Computed values

Formula; Symmetry; System; Method; Remark; Result
Cl-covered Si(111) at 5.2 Cl atoms/nm², starting from the clean (2×2) reconstruction with adatoms and rest atoms; -; reaction HCl(g) → Cl(surface) + 1/2 H2(g), surface area of 1.53 nm² per cell; RPBE//r²SCAN+rVV10; "r2SCAN+rVV10 missed its lab check on metals; a rebuilt layer, which a real surface needn't reach"; average reaction energy from zero to this coverage -1.35 eV
zinc-blende gallium monoarsenide; -; magnesium–vacancy complex (Mg_Ga–Vac_As), charge +1, spin 1/2, about C3v symmetry, nucleus: Ga with 4 As at 2.47 to 2.49 Å, 3.82 Å from the atom with the most spin, mean of 3 alike; DD-PBE0 on HSE06 geometries; "this charge is never the stable one; not fully relaxed; the isotropic part lacks core polarization"; "⁶⁹Ga isotropic hyperfine coupling 12.9 MHz; ⁶⁹Ga anisotropic hyperfine parameter b (A∥ = a + 2b) 1.45 MHz"
alpha-quartz SiO2; P3221; vacancy of O next to interstitial H, net spin 0 μB at charge +3 and 1 μB at charge +2; DD-r²SCAN; "one charge is never the lowest (negative U); the pair isn't bound at some charges; an unsure charge correction; other motions may carry the capture; the carrier changes its orbital on the way; such barriers missed their lab check, and real ones can be far lower"; Marcus barrier for conduction-band electron capture by the +3 charge state 1.14 eV
gas-phase ligand-exchange reaction HfH3(CH3O) + SiH4 → HfH4 + SiH3OCH3; -; -; PW6B95-D3(BJ)//ωB97X-D3(BJ); not checked against measurements; 298 K reaction enthalpy 143.3 kJ/mol
amorphous indium-gallium oxide (2:1 In:Ga); -; "O atom (bonded to 2 In and 2 Ga; to 1 In and 2 Ga without the defect; 2.59 Å from the defect) at an O vacancy holding one H (charge -1; as H on metal; the missing O was bonded to 2 In and 1 Ga; nearest metals Ga at 1.5 Å, In at 2.0 Å, In at 2.6 Å, In at 3.2 Å and Ga at 3.2 Å)"; DFT (r2SCAN); "such values missed their lab check; a learned potential made the glass; it may ionize in a larger cell; metals trap two of the electrons, and in HSE06 such forms are almost never as stable as charge +1"; "oxygen-17 quadrupolar coupling C_Q -2.24 MHz; quadrupolar asymmetry 0.38"
amorphous InGaZnO4 with an amorphous SiO2 overlayer (model #2); -; "O atom (bonded to 2 Ga at 1.91 Å and 1 Sn at 2.02 Å; bonded to the added Sn; 4.0 Å into the amorphous InGaZnO4 from the interface) at Sn on Ga's site with added F (charge 0; 5.0 Å into the amorphous InGaZnO4 from the interface) in a stack"; r²SCAN ΔSCF on HSE06 geometries; "atoms' shifts narrowly missed their lab check; one small model of the interface"; O 1s BE shift vs. the same atom without the defect 0.13 eV
intermetallic Ni2Al3; P-3m1; silver diffusion by exchange with a vacancy, on the Ni sublattice, in a pair with one Ni vacancy; PBEsol on r²SCAN geometries; "the same calculation in r2SCAN missed its lab check; the whole cell distorts, so it may depend on the cell's size; an upper bound"; activation energy for diffusion with a frozen-in vacancy concentration 2.62 eV
o-hafnium dioxide; Pca21; magnesium–hydrogen complex (Mg_Hf–H_i), charge 0, spin 1/2, about C1 symmetry, nucleus: Hf with 7 O at 2.02 to 2.27 Å, 2.27 Å from the atom with the most spin; PBEsol on HSE06 geometries; "this charge is never the stable one; the electron may be partly the host's own"; Voronoi atomic spin population ρ -0.009 electrons
amorphous In-Zn oxide (In:Zn = 1:2); -; "Zn atom (with a share of the trapped electrons; neighbours O at 1.97, 1.97 and 2.22 Å; nearest metal Zn at 2.36 Å; 2.2 Å from the defect) at interstitial H (charge -1; as a hydroxyl; nearest metals Zn at 2.2 Å, Zn at 2.5 Å, Zn at 2.6 Å, In at 2.8 Å and In at 2.9 Å)"; DFT (r2SCAN); "a learned potential made the glass; it may ionize in a larger cell; metals trap two of the electrons, and in HSE06 such forms are almost never as stable as charge +1"; defect-induced increase in the s-electron population of the atom's sphere 0.09
Si2N2O; Cmc21; Al on Si's site next to O on N's site, charge -1, spin 1/2, about C1 symmetry, nucleus: N with 3 Si at 1.72 to 1.75 Å, 1.75 Å from the atom with the most spin; hybrid DFT (HSE06); this charge is never the stable one; "nitrogen-14 hyperfine interaction tensor eigenvalue closest to zero 24.2 MHz; ¹⁴N principal hyperfine coupling constant (middle by magnitude) 24.4 MHz; ¹⁴N HFC tensor principal value of greatest magnitude 32.9 MHz; part of the ¹⁴N hyperfine constant a_iso due to core-electron spin polarization -2.20 MHz"
unmodified iridium (111); -; ordered monolayer of the thiol C6HF5S (R-SH → RS* + ½ H2, R = pentafluorophenyl), areal density 3.93 nm⁻², 2-molecule supercell; r²SCAN+rVV10 on rev-vdW-DF2 geometries; not checked against measurements; WF of the uncoated surface 5.65 eV
amorphous In-Ga-Zn oxide (In:Ga:Zn = 3:2:1); -; "O atom (bonded to 1 In, 2 Ga and 1 Zn; 3.54 Å from the defect) at interstitial H (charge -1; as a hydroxyl; nearest metals Ga at 2.3 Å, Ga at 2.5 Å, In at 2.6 Å, In at 3.1 Å and In at 3.2 Å)"; DFT (r2SCAN); "such values missed their lab check; a learned potential made the glass; metals trap two of the electrons, and in HSE06 such forms are almost never as stable as charge +1; includes a lasting rearrangement of the glass"; "oxygen-17 quadrupolar coupling C_Q 2.78 MHz; quadrupolar asymmetry 0.06"